Relaxed structures from a DFT study of N on O's site near the interface of amorphous Al2O3 on amorphous InGaZnO4

They can include metastable forms and reference structures, such as a clean host or a free molecule. Learned potentials proposed many of the starting structures, and made any amorphous part.

A periodic cell (Al52Ga20In20NO157Zn20, net moment 1 μB), relaxed in r2SCAN:
270
Lattice="11 0 0 0 11 0 0 0 25.6374" pbc="T T T"
O 7.556 9.484 0.197
O 0.273 9.903 0.184
Ga 8.296 3.719 0.307
In 2.542 3.908 0.505
Zn 6.92 0.258 0.639
O 5.694 7.177 0.644
Zn 3.547 0.58 0.688
Ga 5.684 5.276 1.024
In 3.551 7.462 1.042
In 9.401 9.068 0.989
O 8.977 5.288 1.085
O 1.385 7.715 1.098
O 5.835 3.208 1.158
In 10.958 6.117 1.169
O 3.833 5.348 1.292
O 9.059 2.612 1.606
Zn 10.963 2.872 1.64
O 3.331 9.869 1.615
O 0.399 0.945 1.691
O 3.039 2.18 1.714
Zn 1.461 9.637 1.773
O 0.955 4.426 2.167
O 5.848 0.332 2.322
O 9.672 7.531 2.456
O 8.81 10.507 2.474
Ga 5.823 2.15 2.595
O 6.386 5.5 2.793
Ga 10.383 0.25 3.027
Zn 8.491 5.763 2.959
O 4.249 7.662 3.026
Ga 2.824 2.07 3.521
Zn 8.906 2.833 3.529
O 0.468 9.724 3.47
In 4.26 9.815 3.47
O 1.07 6.689 3.618
O 7.175 2.106 3.884
O 4.595 2.726 3.886
Zn 4.917 4.726 3.895
Ga 10.778 7.959 3.872
Ga 1.329 4.838 3.981
In 7.33 10.932 4.044
In 6.098 7.272 4.088
O 9.48 4.521 4.189
Zn 2.871 7.088 4.249
O 6.09 9.309 4.233
O 3.043 0.408 4.374
O 10.086 1.379 4.416
O 1.539 2.97 4.428
O 3.187 5.175 4.589
O 7.986 6.785 4.837
O 2.96 8.817 5.117
Zn 1.571 10.151 5.099
O 6.298 4.299 5.394
Ga 5.738 2.546 5.507
O 10.583 8.17 5.652
O 8.422 10.168 5.688
O 6.064 0.74 5.76
Zn 0.045 3.134 5.827
O 0.857 5.031 5.859
O 5.183 6.894 5.936
In 8.396 4.85 5.95
Zn 3.88 0.713 6.18
In 9.766 0.613 6.378
In 8.613 8.133 6.398
O 9.256 2.794 6.635
In 2.704 4.125 6.588
N 4.176 2.594 6.72
Zn 0.287 6.639 6.707
O 0.662 10.726 6.674
In 3.842 8.08 6.925
Zn 5.645 5.328 7.009
O 4.358 10.191 7.24
O 9.418 6.27 7.3
O 1.203 2.839 7.385
In 6.644 10.675 7.494
O 1.693 7.754 7.599
O 7.121 8.636 7.736
O 7.287 4.569 7.824
O 3.89 5.415 7.905
Ga 0.833 9.411 7.939
O 8.594 0.5 8.114
In 8.075 2.622 8.471
O 6.221 1.676 8.6
Ga 4.492 2.334 8.55
O 10.197 9.131 8.761
Zn 8.535 5.589 8.967
O 4.236 8.22 9.011
Ga 4.023 10.134 9.11
In 0.313 3.175 9.171
O 2.051 9.758 9.334
O 3.61 0.945 9.407
O 9.383 3.841 9.607
Zn 2.251 7.681 9.6
In 6.391 8.089 9.617
O 0.083 1.188 9.745
Ga 4.387 5.359 9.703
O 5.901 10.229 9.675
O 4.485 3.496 10.043
O 6.053 6.062 10.014
In 9.491 10.937 9.978
O 1.873 4.09 10.093
Zn 1.823 0.51 10.152
O 8.438 7.099 10.19
Ga 10.071 7.96 10.238
Zn 6.259 0.989 10.519
O 0.583 6.984 10.468
O 8.146 1.462 10.584
O 3.288 6.457 10.803
Ga 3.047 3.063 11.199
O 9.802 9.42 11.393
O 2.232 1.521 11.742
In 1.364 5.435 11.704
Zn 7.419 6.166 11.723
In 9.149 2.837 11.757
O 5.861 8.527 11.757
O 3.368 9.409 11.906
Ga 4.189 7.6 11.983
O 10.94 3.789 12.123
O 5.309 1.221 12.176
O 8.13 4.551 12.389
O 3.043 4.3 12.528
Zn 4.927 10.374 12.547
O 10.156 1.186 12.839
O 5.729 6.575 12.836
Ga 0.989 1.338 13.075
O 8.293 7.735 13.207
Ga 9.728 8.924 13.175
Ga 2.221 9.121 13.361
Zn 4.404 5.068 13.518
O 3.194 7.349 13.517
O 0.513 8.264 13.468
Ga 5.952 2.094 13.634
O 0.713 5.579 13.736
O 7.802 2.244 13.795
Ga 6.605 8.17 13.76
O 5.882 3.901 13.913
Al 10.993 4.009 13.891
O 1.522 10.794 13.922
Al 7.759 4.138 14.063
O 6.169 10.008 14.051
O 1.027 2.664 14.328
Al 0.654 6.988 14.71
O 9.498 9.938 14.67
In 9.3 1.052 14.809
O 9.478 3.932 14.83
O 7.438 5.603 15.094
O 3.11 9.258 15.106
O 5.303 1.445 15.29
O 4.116 5.724 15.4
Al 3.638 7.54 15.377
O 5.7 7.614 15.374
Al 6.149 10.888 15.603
O 10.211 7.235 15.661
Al 1.947 10.466 15.666
O 1.977 6.806 15.815
O 3.07 3.426 15.855
Al 5.811 5.742 15.919
Al 1.392 2.558 16.1
Al 2.468 5.073 16.143
Al 8.649 6.492 16.081
O 7.769 0.314 16.187
Al 9.832 8.977 16.152
O 2.243 1.034 16.298
O 10.528 1.902 16.397
Al 4.593 2.746 16.39
O 0.699 4.285 16.394
O 8.183 8.232 16.407
O 0.492 9.668 16.382
Al 9.838 3.597 16.674
O 5.746 4.089 16.755
O 5.526 9.789 16.825
Al 6.509 8.242 16.976
O 8.069 2.801 17.206
O 8.913 5.141 17.221
O 3.942 7.707 17.331
O 6.629 6.384 17.442
Al 7.275 4.306 17.633
Al 7.878 1.147 17.748
O 2.724 10.197 17.701
O 4.308 1.915 17.906
O 2.593 5.234 17.908
Al 4.188 9.348 17.872
Al 2.635 1.07 18.148
O 1.525 2.545 18.108
Al 0.991 9.593 18.092
Al 2.732 6.904 18.365
O 10.274 3.485 18.524
Al 1.118 4.328 18.505
O 10.15 9.084 18.498
O 1.363 7.966 18.594
O 6.49 0.544 18.665
O 9.315 0.8 18.72
Al 10.878 1.795 18.712
O 6.744 8.515 18.747
O 0.085 5.758 18.838
O 0.84 0.192 18.86
Al 9.444 5.037 19.217
Al 7.195 6.792 19.177
O 7.456 4.719 19.348
Al 10.676 7.431 19.265
O 8.927 6.832 19.366
Al 5.115 1.516 19.468
O 4.55 9.363 19.648
Al 9.469 10.294 19.636
Al 6.38 9.986 19.807
O 3.34 0.898 19.885
O 3.454 6.771 19.973
O 1.825 4.272 20.306
O 5.942 6.392 20.373
O 0.415 1.897 20.494
O 5.969 2.805 20.451
O 7.993 10.191 20.521
Al 0.959 0.183 20.737
Al 6.142 4.62 20.783
Al 4.843 7.774 20.756
O 2.066 9.758 20.845
O 5.563 0.359 20.89
O 9.776 4.697 20.94
Al 2.929 5.467 21.032
O 0.107 7.461 20.989
Al 3.75 10.482 20.951
O 10.435 10.335 21.073
Al 1.289 3.029 21.446
O 6.2 8.786 21.474
O 4.355 4.568 21.624
Al 6.585 1.667 21.812
Al 0.064 5.769 21.803
Al 1.667 8.161 21.756
O 3.614 8.264 22.014
Al 7.589 9.624 22.143
O 8.253 2.34 22.233
O 1.832 6.281 22.156
O 7.181 4.85 22.293
Al 8.865 4.193 22.38
O 2.673 2.452 22.474
O 0.99 0.43 22.553
O 0.45 3.988 22.637
O 3.858 10.941 22.758
Al 4.118 3.369 22.909
Al 10.598 10.216 22.867
O 6.984 0.109 23.018
O 9.052 9.069 22.995
O 5.596 2.409 23.119
O 9.778 5.923 23.078
Al 2.459 0.861 23.302
O 0.757 8.828 23.253
O 5.019 6.432 23.606
Al 4.143 7.905 23.628
Al 6.574 5.751 23.696
Al 9.271 7.444 23.746
Al 5.338 10.825 23.735
Al 8.691 1.715 23.85
O 9.983 0.527 24.174
O 9.308 3.531 24.191
O 7.574 7.154 24.189
O 5.351 9.121 24.245
Al 0.09 3.947 24.324
O 4.029 3.452 24.684
O 2.826 8.047 24.755
O 2.154 0.56 24.969
Al 5.7 2.641 25.005
Al 1.034 8.368 24.981
O 6.682 4.589 25.075
O 5.183 0.811 25.218
O 7.492 1.952 25.162
O 0.992 5.156 25.208
O 10.263 7.64 25.204
Al 6.546 8.214 25.189
O 0.578 2.586 25.335
Al 0.434 0.746 25.468

A periodic cell (Al52Ga20In20NO157Zn20, charge -1), relaxed in r2SCAN:
270
Lattice="11 0 0 0 11 0 0 0 25.6374" pbc="T T T"
O 7.554 9.47 0.173
O 0.27 9.891 0.163
Ga 8.312 3.74 0.304
In 2.549 3.917 0.508
O 5.68 7.171 0.644
Zn 6.975 0.243 0.729
Zn 3.557 0.567 0.712
In 9.394 9.061 0.987
Ga 5.67 5.275 1.068
O 8.948 5.328 1.07
In 3.549 7.485 1.083
O 1.372 7.711 1.106
O 5.797 3.212 1.169
In 10.943 6.114 1.187
O 3.816 5.368 1.29
O 9.108 2.657 1.587
Zn 0.01 2.852 1.647
O 3.298 9.851 1.64
O 0.383 0.916 1.678
O 3.011 2.177 1.717
Zn 1.422 9.643 1.788
O 0.952 4.437 2.17
O 5.775 0.298 2.351
O 8.723 10.582 2.36
O 9.611 7.535 2.48
Ga 5.795 2.135 2.599
O 6.357 5.543 2.842
Zn 8.411 5.803 2.945
Ga 10.3 0.266 2.999
O 4.246 7.685 3.085
O 0.36 9.712 3.442
Ga 2.809 2.079 3.53
Zn 8.9 2.884 3.514
In 4.22 9.851 3.51
O 1.035 6.704 3.617
O 7.201 2.089 3.775
O 4.584 2.7 3.898
Ga 10.707 7.943 3.91
Zn 4.944 4.705 3.992
Ga 1.322 4.861 3.986
In 7.308 10.941 4.091
O 9.403 4.595 4.186
Zn 2.834 7.104 4.288
In 6.011 7.297 4.27
O 2.928 0.406 4.374
O 10.089 1.428 4.369
O 1.519 2.996 4.416
O 5.997 9.361 4.413
O 3.173 5.19 4.58
O 7.907 6.85 4.957
O 2.899 8.843 5.135
Zn 1.44 10.104 5.069
O 8.663 10.085 5.443
O 6.233 4.291 5.473
Ga 5.666 2.529 5.597
O 10.611 8.141 5.696
Zn 0.055 3.128 5.827
O 6.408 0.873 5.866
O 0.855 5.045 5.879
In 8.335 4.886 5.957
O 5.018 6.847 6.103
In 9.701 0.638 6.334
Zn 3.459 0.766 6.294
In 8.618 8.219 6.492
O 9.304 2.781 6.636
In 2.711 4.12 6.564
N 4.081 2.506 6.665
O 0.638 10.756 6.68
Zn 0.254 6.622 6.771
In 3.811 8.252 6.97
Zn 5.655 5.435 7.337
O 4.257 10.332 7.273
O 1.212 2.821 7.376
O 9.374 6.327 7.367
O 1.685 7.773 7.637
In 6.467 10.838 7.649
O 7.364 4.486 7.801
O 7.096 8.83 7.787
Ga 0.78 9.419 7.938
O 8.529 0.494 8.089
O 4.012 4.707 8.206
In 8.093 2.608 8.462
O 6.126 1.861 8.624
Ga 4.402 2.67 8.562
O 10.123 9.105 8.724
Zn 8.419 5.609 9.004
In 0.291 3.215 9.134
O 4.167 8.379 9.064
O 5.991 6.214 9.249
Ga 3.909 10.29 9.185
O 1.954 9.847 9.341
O 3.495 1.139 9.352
O 9.372 3.86 9.627
Zn 2.23 7.735 9.643
O 10.948 1.243 9.742
In 6.327 8.219 9.663
O 5.778 10.374 9.776
In 9.405 10.927 9.956
Zn 1.713 0.639 10.081
O 1.889 3.966 10.126
Ga 4.616 5.313 10.099
Ga 10.011 7.925 10.206
O 8.343 7.104 10.268
O 4.639 3.429 10.377
O 0.523 6.959 10.446
Zn 6.111 1.27 10.531
O 8.077 1.468 10.581
O 3.21 6.454 10.749
Ga 3.049 2.985 11.285
O 9.778 9.404 11.36
In 9.162 2.816 11.715
In 1.372 5.392 11.661
O 2.216 1.431 11.763
O 3.398 9.357 11.838
O 5.459 5.944 11.938
Zn 7.499 6.253 11.938
Ga 4.271 7.503 11.961
O 5.916 8.519 11.977
O 10.947 3.737 12.117
O 5.246 1.235 12.242
O 8.155 4.531 12.415
Zn 5.01 10.34 12.389
O 2.923 4.222 12.62
O 10.153 1.144 12.838
Ga 0.983 1.289 13.086
Ga 9.811 8.918 13.136
O 8.322 7.726 13.238
Ga 2.304 9.11 13.322
Zn 4.467 4.949 13.382
O 0.571 8.249 13.444
O 3.292 7.338 13.499
Ga 5.961 2.042 13.694
O 0.658 5.569 13.699
O 7.815 2.191 13.804
Ga 6.717 8.443 13.763
Al 0.006 3.974 13.872
O 1.533 10.748 13.927
O 5.915 3.846 14.032
Al 7.786 4.067 14.072
O 6.279 10.2 14.069
O 1.011 2.616 14.348
O 9.513 9.912 14.631
Al 0.679 6.964 14.683
In 9.327 1.041 14.811
O 9.503 3.865 14.842
O 7.49 5.576 15.056
O 3.139 9.23 15.1
O 5.761 7.614 15.222
Al 3.687 7.507 15.315
O 5.34 1.45 15.379
O 4.165 5.698 15.351
O 10.239 7.221 15.645
Al 1.971 10.434 15.657
Al 6.206 10.928 15.671
Al 5.855 5.679 15.84
O 2.017 6.773 15.766
O 3.09 3.397 15.861
Al 1.415 2.533 16.107
Al 2.521 5.055 16.112
Al 8.67 6.478 16.062
Al 9.855 8.962 16.108
O 7.845 0.285 16.237
O 2.256 1.001 16.307
O 10.552 1.871 16.441
Al 4.614 2.751 16.421
O 0.725 4.264 16.407
O 8.209 8.227 16.378
O 0.501 9.655 16.384
Al 9.867 3.575 16.675
O 5.763 4.088 16.789
O 5.553 9.756 16.8
Al 6.527 8.213 16.933
O 8.089 2.784 17.219
O 8.933 5.126 17.207
O 3.997 7.678 17.298
O 6.653 6.388 17.376
Al 7.301 4.29 17.628
O 2.751 10.167 17.703
Al 7.918 1.138 17.782
O 4.314 1.915 17.933
O 2.626 5.222 17.884
Al 4.217 9.32 17.855
O 1.551 2.53 18.113
Al 1.01 9.575 18.093
Al 2.65 1.045 18.155
Al 2.774 6.889 18.34
O 10.294 3.474 18.527
Al 1.143 4.319 18.476
O 10.188 9.074 18.532
O 1.395 7.941 18.567
O 6.504 0.526 18.657
Al 10.904 1.782 18.704
O 6.762 8.498 18.717
O 9.34 0.794 18.763
O 0.108 5.743 18.831
O 0.871 0.179 18.861
Al 7.211 6.777 19.145
Al 9.469 5.026 19.211
O 7.47 4.718 19.335
O 8.946 6.818 19.343
Al 10.703 7.416 19.256
Al 5.129 1.498 19.478
O 4.571 9.342 19.64
Al 9.494 10.277 19.655
Al 6.399 9.96 19.797
O 3.355 0.872 19.898
O 3.473 6.759 19.962
O 1.844 4.263 20.294
O 5.958 6.379 20.349
O 0.44 1.884 20.496
O 5.99 2.79 20.456
O 8.009 10.166 20.521
Al 0.982 0.173 20.744
Al 6.155 4.611 20.779
Al 4.859 7.756 20.754
O 2.081 9.738 20.846
O 5.584 0.34 20.887
O 9.784 4.687 20.938
Al 2.944 5.457 21.021
O 0.125 7.446 20.981
Al 3.77 10.455 20.96
O 10.455 10.331 21.089
Al 1.309 3.024 21.44
O 6.218 8.765 21.466
O 4.37 4.555 21.616
Al 6.593 1.651 21.825
Al 0.076 5.759 21.803
Al 1.678 8.148 21.758
O 3.63 8.255 22.013
Al 7.596 9.612 22.148
O 8.259 2.33 22.244
O 1.849 6.27 22.15
O 7.187 4.842 22.294
Al 8.872 4.187 22.381
O 2.688 2.444 22.473
O 1.016 0.411 22.562
O 0.469 3.986 22.632
O 3.882 10.934 22.766
Al 4.132 3.363 22.912
Al 10.613 10.206 22.879
O 6.989 0.095 23.022
O 9.06 9.057 22.998
O 5.606 2.399 23.129
O 9.785 5.921 23.07
Al 2.482 0.854 23.312
O 0.765 8.807 23.254
O 5.021 6.415 23.59
Al 4.143 7.887 23.636
Al 6.573 5.732 23.706
Al 9.271 7.433 23.753
Al 5.353 10.816 23.766
Al 8.695 1.712 23.866
O 9.992 0.524 24.169
O 9.32 3.53 24.186
O 7.572 7.139 24.188
O 5.351 9.104 24.244
Al 0.104 3.936 24.322
O 4.031 3.446 24.683
O 2.83 8.032 24.767
O 2.172 0.543 24.977
Al 5.706 2.633 25.026
Al 1.038 8.353 24.989
O 6.68 4.58 25.088
O 5.198 0.802 25.244
O 7.502 1.949 25.184
O 0.982 5.153 25.215
O 10.26 7.629 25.21
Al 6.543 8.198 25.191
O 0.601 2.572 25.322
Al 0.446 0.734 25.463

A periodic cell (Al52Ga20In20NO157Zn20, charge -1), relaxed in r2SCAN:
270
Lattice="11 0 0 0 11 0 0 0 25.6374" pbc="T T T"
O 7.574 9.479 0.201
O 0.287 9.904 0.204
Ga 8.322 3.772 0.311
In 2.575 3.961 0.487
Zn 6.951 0.249 0.7
Zn 3.56 0.569 0.713
O 5.71 7.176 0.654
In 9.414 9.077 1.034
Ga 5.688 5.288 1.092
O 8.942 5.359 1.103
In 3.575 7.519 1.082
O 1.384 7.717 1.129
O 5.817 3.229 1.176
In 10.941 6.137 1.192
O 3.834 5.399 1.294
O 9.161 2.686 1.557
Zn 0.064 2.877 1.639
O 3.347 9.801 1.566
O 0.414 0.943 1.704
O 3.043 2.228 1.657
Zn 1.47 9.656 1.826
O 0.958 4.486 2.175
O 5.774 0.291 2.327
O 8.786 10.591 2.411
O 9.643 7.551 2.538
Ga 5.821 2.127 2.594
O 6.375 5.542 2.873
Ga 10.361 0.283 3.045
Zn 8.438 5.826 2.99
O 4.283 7.704 3.088
Ga 2.826 2.064 3.469
Zn 8.92 2.888 3.47
O 0.405 9.728 3.486
In 4.267 9.886 3.473
O 7.267 2.038 3.698
O 1.049 6.721 3.704
O 4.6 2.673 3.896
Zn 4.984 4.679 4.021
Ga 1.359 4.877 3.983
Ga 10.743 7.99 3.971
O 2.875 0.357 4.08
In 7.356 10.941 4.103
O 9.395 4.564 4.234
Zn 2.87 7.129 4.291
In 6.022 7.313 4.279
O 10.138 1.451 4.426
O 1.559 3.012 4.365
O 6.032 9.38 4.426
O 3.202 5.204 4.583
O 7.905 6.832 4.994
Zn 1.603 10.239 5.037
O 2.94 8.857 5.129
O 6.179 4.194 5.534
O 8.727 10.072 5.455
Ga 5.511 2.431 5.644
Zn 0.066 3.058 5.712
O 10.62 8.151 5.771
O 6.516 0.927 5.886
O 0.868 4.975 5.92
In 8.293 4.856 5.974
O 5.039 6.856 6.117
In 9.711 0.624 6.386
In 2.743 4.129 6.518
In 8.613 8.217 6.539
N 3.966 2.42 6.702
O 0.807 10.81 6.729
O 9.419 2.752 6.763
Zn 0.242 6.572 6.761
In 3.854 8.318 6.944
Zn 2.629 1.041 7.152
O 1.26 2.621 7.286
Zn 5.648 5.436 7.346
O 4.149 10.398 7.323
O 9.362 6.296 7.378
O 1.706 7.718 7.608
In 6.328 10.845 7.624
O 7.353 4.457 7.824
O 7.04 8.85 7.788
Ga 0.779 9.335 7.881
O 8.455 0.457 8.089
O 4.001 4.701 8.209
In 8.051 2.571 8.468
Ga 4.389 2.716 8.566
O 10.098 9.072 8.648
O 6.069 1.853 8.656
In 0.241 3.111 9.001
Zn 8.435 5.567 9.015
O 4.157 8.338 9.065
O 3.285 1.131 9.204
Ga 3.851 10.243 9.215
O 5.979 6.186 9.263
O 1.901 9.768 9.354
O 9.375 3.813 9.623
Zn 2.217 7.658 9.587
O 10.918 1.166 9.68
In 6.293 8.204 9.656
O 5.69 10.381 9.822
In 9.343 10.895 9.926
O 1.786 3.924 10.056
Ga 4.601 5.301 10.122
Zn 1.622 0.497 10.189
O 8.319 7.093 10.246
Ga 9.987 7.906 10.153
O 4.568 3.402 10.382
O 0.482 6.921 10.39
Zn 6.099 1.258 10.554
O 8.053 1.456 10.583
O 3.169 6.423 10.747
Ga 2.945 2.983 11.238
O 9.77 9.384 11.313
In 1.291 5.363 11.612
In 9.152 2.808 11.705
O 2.185 1.406 11.761
O 3.374 9.362 11.825
O 5.417 5.918 11.931
Zn 7.467 6.245 11.92
Ga 4.233 7.489 11.948
O 5.889 8.489 11.972
O 10.931 3.708 12.133
O 5.219 1.222 12.248
O 8.131 4.524 12.395
Zn 5.005 10.322 12.371
O 2.861 4.219 12.573
O 10.137 1.13 12.831
Ga 0.961 1.284 13.105
Ga 9.792 8.909 13.098
O 8.301 7.723 13.209
Ga 2.292 9.114 13.321
Zn 4.408 4.917 13.373
O 0.554 8.253 13.419
O 3.272 7.345 13.494
Ga 5.936 2.038 13.693
O 0.622 5.573 13.668
O 7.792 2.188 13.793
Ga 6.698 8.432 13.758
Al 10.994 3.973 13.883
O 1.52 10.745 13.937
O 5.886 3.845 14.015
Al 7.764 4.064 14.057
O 6.266 10.19 14.062
O 1.005 2.616 14.35
O 9.493 9.91 14.591
Al 0.665 6.962 14.654
In 9.305 1.042 14.804
O 9.48 3.857 14.834
O 7.473 5.574 15.04
O 3.121 9.226 15.1
O 5.747 7.608 15.218
O 4.146 5.693 15.338
Al 3.668 7.503 15.312
O 5.327 1.446 15.38
O 10.221 7.218 15.611
O 1.995 6.767 15.746
Al 1.958 10.427 15.671
Al 6.193 10.922 15.665
Al 5.838 5.677 15.829
O 3.077 3.397 15.859
Al 8.657 6.473 16.049
Al 1.401 2.532 16.111
Al 2.5 5.054 16.11
Al 9.839 8.958 16.058
O 7.836 0.28 16.232
O 2.242 1.001 16.31
O 10.536 1.87 16.432
Al 4.601 2.748 16.424
O 0.707 4.264 16.387
O 8.2 8.227 16.365
O 0.471 9.655 16.386
Al 9.852 3.573 16.672
O 5.752 4.088 16.78
O 5.539 9.751 16.794
Al 6.519 8.212 16.929
O 8.077 2.782 17.216
O 8.923 5.126 17.197
O 3.98 7.673 17.291
O 6.646 6.386 17.368
Al 7.29 4.291 17.623
O 2.731 10.158 17.693
Al 7.91 1.135 17.779
O 4.301 1.915 17.936
O 2.608 5.224 17.88
Al 4.202 9.316 17.851
O 1.538 2.536 18.109
Al 0.984 9.572 18.099
Al 2.635 1.042 18.159
Al 2.764 6.888 18.344
O 10.283 3.476 18.525
Al 1.134 4.321 18.488
O 1.385 7.938 18.565
O 10.19 9.077 18.573
O 6.495 0.523 18.651
Al 10.894 1.786 18.711
O 6.757 8.498 18.711
O 9.332 0.798 18.765
O 0.099 5.744 18.839
O 0.868 0.185 18.861
Al 7.205 6.778 19.141
Al 9.459 5.027 19.218
O 7.466 4.718 19.331
O 8.938 6.817 19.344
Al 10.695 7.419 19.269
Al 5.123 1.496 19.48
O 4.562 9.339 19.634
Al 9.487 10.287 19.67
Al 6.391 9.959 19.796
O 3.344 0.867 19.898
O 3.469 6.759 19.961
O 1.844 4.264 20.296
O 5.954 6.379 20.344
O 0.438 1.893 20.495
O 5.993 2.787 20.456
O 7.998 10.171 20.523
Al 0.979 0.179 20.748
Al 6.154 4.612 20.78
Al 4.856 7.755 20.755
O 5.576 0.338 20.884
O 9.778 4.694 20.946
O 2.069 9.738 20.85
Al 2.942 5.46 21.024
O 0.12 7.451 20.993
Al 3.762 10.45 20.963
O 10.446 10.353 21.103
Al 1.31 3.026 21.446
O 6.214 8.764 21.461
O 4.371 4.559 21.608
Al 6.598 1.647 21.828
Al 0.073 5.765 21.814
Al 1.671 8.155 21.773
O 3.63 8.264 22.014
Al 7.591 9.611 22.15
O 1.849 6.275 22.153
O 8.264 2.332 22.256
O 7.186 4.849 22.296
Al 8.869 4.191 22.389
O 2.694 2.452 22.477
O 1.017 0.426 22.562
O 0.47 3.993 22.634
O 3.877 10.935 22.766
Al 4.142 3.369 22.907
Al 10.611 10.222 22.891
O 6.98 0.093 23.018
O 9.059 9.068 23.003
O 5.613 2.404 23.126
O 9.789 5.934 23.082
Al 2.482 0.861 23.316
O 0.76 8.821 23.271
O 5.027 6.424 23.581
Al 4.148 7.895 23.638
Al 6.579 5.746 23.71
Al 9.28 7.449 23.765
Al 5.348 10.821 23.764
Al 8.709 1.727 23.883
O 9.998 0.53 24.184
O 9.324 3.545 24.192
O 7.579 7.154 24.189
Al 0.111 3.94 24.325
O 5.359 9.11 24.254
O 4.055 3.48 24.672
O 2.828 8.025 24.761
O 2.174 0.541 24.977
Al 5.717 2.652 25.026
Al 1.046 8.372 25.012
O 6.698 4.593 25.092
O 5.198 0.819 25.234
O 7.507 1.957 25.189
O 0.98 5.163 25.216
O 10.262 7.65 25.231
Al 6.562 8.213 25.204
O 0.609 2.575 25.315
Al 0.457 0.741 25.485
